Computed values

CH2COH(ads) → CHCOH(ads) + H(ads) on the Rh(111) surface by rev-vdW-DF2 → carbon-hydrogen distance in the activated complex (bond being broken) 1.52 Å, magnitude of the imaginary frequency at the transition state in the rigid-slab approximation 782 cm⁻¹, q_ads(TS), net Bader charge -0.16 e, ZPE difference between transition state and initial state -0.11 eV
CH3CHCHC(ads) → CH3CCHC(ads) + H(ads) on the Ru(10-11) surface by rev-vdW-DF2 → carbon-hydrogen distance in the activated complex (bond being broken) 1.54 Å, magnitude of the imaginary frequency at the transition state in the rigid-slab approximation 885 cm⁻¹, q_ads(TS), net Bader charge -0.81 e, ZPE difference between transition state and initial state -0.18 eV